{"formula": "H/Si(110) (H-capped everywhere but the reacting site)", "case": "band of the Si-H stretch of SiH bonded to three Si (2 modes per cell) at the reacting site after the step Br* + H* → HBr(g) (at two bonded surface atoms (Ge-Br and Ge-H)), slab model with a cell area of 1.3 nm²", "xc": "GGA-PBEsol", "remark": "not checked against measurements; the product may have lower forms", "out-of-plane IR intensity per cell [km/mol]": 18}
{"formula": "α-cristobalite SiO2(101) surface with 4.9 single silanol groups per nm²", "case": "band of the O-H stretch of weakly hydrogen-bonded OH bonded to Si (the higher in wavenumber of 2 such; one mode per cell) at the reacting site after the step O-H* + BCl3 → O-BCl2* + HCl, slab model with a cell area of 1.6 nm²", "xc": "rev-vdW-DF2", "remark": "not checked against measurements; the product may have lower forms", "out-of-plane IR intensity per cell [km/mol]": 1.3}
{"formula": "bare Ir(111)", "case": "band of the antisymmetric deformation of CH3 bonded to C (4 modes per cell) at the reacting site before the step ZnEt* → Zn* + Et* (earlier: ZnEt2 dissociates at its bond to Et), 1.0 nm² cell", "xc": "GGA-PBEsol", "remark": "not checked against measurements", "out-of-plane IR intensity per cell [km/mol]": 1.5}
{"formula": "amorphous InGaZnO4 with 6.9 OH per nm²", "case": "band of the bend of OH bonded to Ga (the lower in wavenumber of 2 such; one mode per cell) at the reacting site before the step O-H* + WF6 → O-WF5* + HF, 1.2 nm² cell", "xc": "r2SCAN+rVV10", "remark": "not checked against measurements; one small patch, and a learned potential made the glass", "out-of-plane IR intensity per cell [km/mol]": 25}
{"formula": "NH2/NH-terminated β-Si3N4(0001) (6.0 NH2 nm⁻², 6.0 NH nm⁻²)", "case": "band of the C-C stretch of CH3 bonded to C (mixed with the skeletal bend at C bonded to three C and Hf; one mode per cell) at the reacting site after the step N-H* + Hf(MeCp)2Me(OMe) → N-Hf(MeCp)2(OMe)* + CH4, slab model with a cell area of 1.5 nm²", "xc": "GGA-PBEsol", "remark": "not checked against measurements; the product may have lower forms", "out-of-plane IR intensity per cell [km/mol]": 0.0}
{"formula": "bare α-Al2O3(0001)", "case": "band of the Al-O stretch of O bonded to two Al and Hf (mixed with the Al-O stretch of O bonded to three Al and Hf; one mode per cell) at the reacting site before the step HfCl3* → HfCl2* + Cl* (earlier: HfCl4 dissociates at its bond to Cl), 1.4 nm² cell", "xc": "GGA-PBEsol", "remark": "not checked against measurements; other bonds also changed, which the equation doesn't show; less sure, as it couples to atoms that were held; rough, from few k-points", "IIR per cell (in-plane, x + y) [km/mol]": 600}
{"formula": "OH-covered monoclinic HfO2(-111) (2.3 terminal OH nm⁻², 2.3 bridging OH nm⁻²)", "case": "band of the Hf-O stretch of OH bonded to Ga and Hf (mixed with the Ga-O stretch of OH bonded to Ga and Hf; one mode per cell) at the reacting site after the step O-H* + GaEt3 → O-GaEt2* + C2H6, slab model with a cell area of 1.3 nm²", "xc": "r2SCAN+rVV10", "remark": "not checked against measurements; the product may have lower forms; less sure, as it couples to atoms that were held", "out-of-plane IR intensity per cell [km/mol]": 6.8}